Calculated properties

Q: What does transition-state theory on rev-vdW-DF2//r2SCAN+rVV10 give for RuO4 adsorbed on a full inhibitor layer of (dimethylamino)trimethylsilane (bound by SiMe3(NMe2) → SiC5H14N* + ½ H2; 1.9 per nm²), less one molecule per cell, on bare Ru(0001) (1.57 nm² cell, gas at 10 Pa) (remark: not checked against measurements; with estimated vibrations)?
A: The log10 of the equilibrium fractional coverage by the intact molecule, ignoring reactions (250 °C) is 0.0.

Q: What does r2SCAN ΔSCF on r2SCAN+rVV10 geometries give for an O atom (in C3H9OSi; bonded to C and Si, and to Al of the surface) of reacted SiMe3(OMe) (split into C3H9OSi (on Al and O) and CH3 (on Al)) on bare α-Al2O3(0001) (coverage 0.73 per nm²) (remark: not checked against measurements; other products may be lower)?
A: The core-level O 1s binding-energy shift (relative to O bonded to C and Si in gaseous SiMe3(OMe)) is 1.03 eV, the initial-state part of the O 1s shift (relative to O bonded to C and Si in gaseous SiMe3(OMe)) is 2.07 eV and the final-state (screening) part of the O 1s shift (relative to O bonded to C and Si in gaseous SiMe3(OMe)) is -1.04 eV.

Task: estimate the harmonic transition-state theory on rev-vdW-DF2 result for the reaction hfac* + CH3OH* → Hhfac* + CH3O* on Rh(111) (Hhfac: hexafluoroacetylacetone (enol), hfac: hexafluoroacetylacetonate) (remark: this method missed its lab check on barriers; a lower minimum lies just before the saddle; no saddle was found on the path).
Answer: log10 of the forward rate constant in s⁻¹ (200 °C, per site at unit coverages) 11.4, log10 of the forward rate constant in s⁻¹ (300 °C, per site at unit coverages) 11.5 and log10 of the forward rate constant in s⁻¹ (400 °C, per site at unit coverages) 11.6

Q: What does PBEsol+SOC + Landauer transport give for the CsCl-type IrAl(110)/7.9 F atoms per nm²/CsCl-type IrAl(110) junction (stack given from the bottom upwards, close-packed rows aligned) (remark: the same calculation in r2SCAN missed its lab check on sharp joins of pure metals; an idealized interface; a lower structure may exist)?
A: The specific resistance is 11.1 fΩ m², the mean electron reflection probability is 76.9 % and the Landauer conductance per area is 0.06957 ×10¹⁵ S/m².

Task: estimate the rev-vdW-DF2 result for the band of the scissor of BH2 bonded to two Si (one mode per cell) at the reacting site after the step BH3(g) + H* → BH2* + H2(g) (at a surface Si atom) on H:Si(001)-2×1 (slab model with a cell area of 2.4 nm²) (remark: the product may have lower forms).
Answer: harmonic wavenumber 1044 cm-1

Task: estimate the rev-vdW-DF2//r2SCAN+rVV10 result for the reaction Ni(NMe2)2* → Ni vacancy + Ni(NMe2)2(g) at a top Ni atom (originally bonded to 5 Cl) on (10$\bar{1}$4) NiCl$_{2}$ surface (in-plane supercell area: 1.44 nm2) (remark: not checked against measurements; its electronic state is in doubt).
Answer: desorption energy of the etch product 2.62 eV

Q: What does r2SCAN+rVV10 give for ZrCl4 adsorbed on hydroxylated wurtzite ZnO(0001), with 5.6 bridging OH per nm² (coverage 0.92 per nm², intact) (remark: the slab has an unscreened polarization field; a bond of the surface opens)?
A: The net Bader charge on the adsorbate is -0.29 e and the vacuum level shift on adsorption is 1.92 eV.

Task: estimate the PBE0-D3(BJ)//ωB97X-D3(BJ) result for gaseous Ni(dmamp) (name: (1-dimethylamino-2-methyl-2-propoxo)nickel) (remark: not checked against measurements).
Answer: vertical ionization energy 6.39 eV, adiabatic ionization energy 6.20 eV and vertical electron affinity 0.23 eV

Task: estimate the r2SCAN+rVV10 result for pseudomorphic Au on Ir(111) (3 monolayers).
Answer: work function 5.54 eV, shortest distance from the first layer to substrate Ir 2.89 Å, Bader charge per atom of the first layer -0.02 e, magnitude of the top layer's Hirshfeld spin moment per atom 0.00 μB and top layer's d-band centre relative to the Fermi level -3.77 eV

Task: estimate the RPBE ΔSCF on r2SCAN+rVV10 geometries result for a C atom (in C3NiO3; bonded to O and Ni) of reacted Ni(CO)4 (split into C3NiO3 (on Al and Ni) and CO (on Ni)) on clean NiAl(110) (at a coverage of 1.08/nm²) (remark: its lab check passed, but had no case like this; other products may be lower).
Answer: core-level C 1s binding energy (from the Fermi level, calibrated to one measured line) 285.97 eV

Task: estimate the rev-vdW-DF2 result for MoO$_{2}$F on Mo(111) (remark: this method missed its lab check).
Answer: adsorption energy (negative if bound) -6.67 eV and formation energy (against Mo(s), HF(g), H2O(g) and H2(g)) -4.81 eV

Q: What does optB86b-vdW give for antiparallel bilayer PtS$_{2}$ sliding from AbC AcB to AbC BaC stacking (at 4 GPa vertical pressure, sites listed from the bottom up, capitals for anions) (remark: not checked against measurements; sensitive to the choice of valence shells)?
A: The energy of a shear domain wall (Frenkel-Kontorova model) is 1.367 eV/nm, the energy of a tensile domain wall (Frenkel-Kontorova model) is 2.277 eV/nm and the width of a tensile domain wall (Frenkel-Kontorova model) is 3.29 nm.

Q: What does scalar-relativistic Hartree-Fock give for an isolated neutral Kr–Pd atom pair (lowest electronic state found, unrestricted calculation) (remark: unlike r2SCAN's)?
A: The net number of unpaired spins (0.4 Å apart) is 2, the net number of unpaired spins (0.6 Å apart) is 2 and the net number of unpaired spins (0.7 Å apart) is 2.

Q: What does r2SCAN + a Boltzmann size-effect model give for CaNi$_{2}$Si (space group P6$_{3}$/mmc, hexagonal) (monocrystalline with (10$\bar{1}$0) top facet, current flow along [$\bar{1}$2$\bar{1}$0], zero surface specularity) (remark: not checked against measurements; its bulk resistivity comes from a calculation that missed its lab check)?
A: The square-wire resistivity at 295 K (5 nm wide) is 20.6 μΩ cm, the square-wire resistivity at 295 K (10 nm wide) is 14.3 μΩ cm and the square-wire resistivity at 295 K (20 nm wide) is 11.2 μΩ cm.

Q: What does HSE06 on r2SCAN geometries give for an O atom (bonded to 2 In and 1 Ga; 2.82 Å from the defect) at an O vacancy (charge 0; the missing O was bonded to 3 In; nearest metals In at 1.6 Å, In at 2.0 Å, In at 2.2 Å, Ga at 3.0 Å and Zn at 3.2 Å) in amorphous oxide with a metal composition of In:Ga:Zn = 4:2:3 (remark: such values missed their lab check; a learned potential made the glass)?
A: The quadrupole coupling C_Q of ¹⁷O is 6.04 MHz.

Task: estimate the HSE06 ΔSCF on r2SCAN geometries result for an O atom (of a hydroxyl; neighbours Ga at 1.90 Å (which has 4 O), In at 2.32 Å (6 O); H at 0.982 Å; 0.98 Å from the defect) at interstitial H (charge -1; as a hydroxyl; nearest metals Ga at 2.4 Å, Zn at 2.6 Å, In at 2.8 Å, Ga at 3.1 Å and Zn at 3.3 Å) in a-InGaZnO$_{4}$ (remark: a learned potential made the glass; metals trap two of the electrons, and in HSE06 such forms are almost never as stable as charge +1; includes a lasting rearrangement of the glass; without the cell's charged background, about 0.2 eV higher per unit of positive charge).
Answer: core-level O 1s binding-energy shift (relative to its element's mean in the defect-free film) 1.32 eV